Simulation summary

crystal & case & method & remark & result \\
\hline
methylated amorphous SiO$_2$ with 2.8 Si-CH$_3$/nm² and 1.4 OH/nm² (model of SiOCH) & pyrrole adsorbed, surface cell area 1.45 nm² & r²SCAN+rVV10 & one patch of a glass that a learned potential made; the slab may have a lower form & change in the cell's dipole moment on adsorption (positive if its positive end points outward) -0.04 e Å; zero-point correction to the adsorption energy 0.04 eV; harmonic entropy of adsorption (250 °C, 1 bar) -151 J/(mol K) \\
pristine Cu(111) & H2 adsorbed on a full inhibitor layer of 3-hexyne (bound by hexyne → C6H9* + ½ H2; 2.7 per nm²), surface cell area 1.48 nm² & r²SCAN+rVV10 & - & change in the cell's dipole moment on adsorption (positive if its positive end points outward) 0.00 e Å; change in work function on adsorption 0.00 eV; zero-point correction to the adsorption energy 0.07 eV; harmonic entropy of adsorption (250 °C, 1 bar) -84 J/(mol K) \\
wurtzite CoO(0001) with 5.7 bridging OH per nm² (a model of native cobalt oxide) & MoCl5 adsorbed, surface cell area 1.40 nm² & r²SCAN+rVV10 & includes a rearrangement of the surface & change in the cell's dipole moment on adsorption (positive if its positive end points outward) -0.80 e Å; zero-point correction to the adsorption energy 0.04 eV; harmonic entropy of adsorption (250 °C, 1 bar) -184 J/(mol K) \\
β-Si$_3$N$_4$(0001) with Si-H and NH surface densities of 6.0 and 6.0 nm⁻² & Mo(CO)6 adsorbed, surface cell area 1.50 nm² & r²SCAN+rVV10 & - & change in the cell's dipole moment on adsorption (positive if its positive end points outward) 0.03 e Å; zero-point correction to the adsorption energy 0.01 eV; harmonic entropy of adsorption (250 °C, 1 bar) -166 J/(mol K) \\